compound & space group & case & method & remark & substitution energy [eV] \\
\hline
rock-salt vanadium carbide & - & B$_\text{C}$, on 1 of 16 sublattice sites & r²SCAN & - & 0.29 \\
GaAl$_{2}$N$_{3}$ & P2 & O$_\text{N}$ (next to 2 Al and 2 Ga), on 1 of 12 sublattice sites & MACE-MPA-0 (machine-learned potential) & - & -2.08 \\
CdMg$_{3}$O$_{4}$ & P$\bar{4}$m2 & Cu$_\text{Mg}$ (site 2 of 2), on 1 of 12 sublattice sites & MACE-MPA-0 (machine-learned potential) & - & 4.53 \\
GaAl$_{4}$PSb$_{4}$ & R3m & Pb$_\text{Al}$ (site 2 of 4), on 1 of 16 sublattice sites & vdW-DF-cx & doubtful: it includes the strain energy of another functional's geometry & 1.08 \\
TaWMo & I4mm & Ti substituting for Ta, 1 in 9 & r²SCAN+SOC & doubtful: it includes the strain energy of another functional's geometry & 0.08 \\
PtInGa & F$\bar{4}$3m & Ag$_\text{In}$, on 1 of 8 sublattice sites & PET-OMAD-S (machine-learned potential) & - & 1.08 \\
zinc-blende InP & F-43m & Se substituting for P, 1 in 16 & PBE & - & 0.17 \\
Sc$_{2}$InN$_{3}$ & I4/mmm & Si$_\text{N}$ (next to 4 In and 2 Sc), on 1 of 15 sublattice sites & SevenNet-0 (machine-learned potential) & - & 5.21 \\
Zr$_{4}$C$_{3}$N & R$\bar{3}$m & P$_\text{C}$ (site 2 of 2), on 1 of 12 sublattice sites & r²SCAN & doubtful: it includes the strain energy of another functional's geometry & 0.62 \\
RuCu2Al6 & P-3m1 & Mn substituting for Cu, 1 in 8 & PET-OMat-S (machine-learned potential) & - & 0.85 \\
TaNbO$_{5}$ & P2/m & P$_\text{O}$ (next to 2 Nb), on 1 of 20 sublattice sites & LDA & doubtful: it includes the strain energy of another functional's geometry & 7.56 \\
TiTaAl$_{6}$ & Cmmm & Cd$_\text{Al}$ (site 3 of 3), +1.5% (001) epitaxial strain ({110} in tetragonal indexing), dopant fraction 1/24 & PET-MAD-S 1.6 (machine-learned potential) & - & 1.36 \\
Fe$_{6}$PtPd & P4/mmm & Cr$_\text{Fe}$ (site 2 of 2), on 1 of 24 sublattice sites & PBEsol & doubtful & -0.38 \\
SiC (silicon carbide) & P3m1 & B$_\text{C}$ (site 1 of 5), on 1 of 20 sublattice sites & PBE+D3(BJ) & doubtful: it includes the strain energy of another functional's geometry & 2.10 \\
SbPO4 & P21/m & Sn substituting for P, 1 in 4 & MACE-MPA-0+D3(BJ) (machine-learned potential) & - & 4.40 \\
Y2CoAgSb2 & R3m & Mg substituting for Ag, 1 in 4 & PBEsol & - & 1.55 \\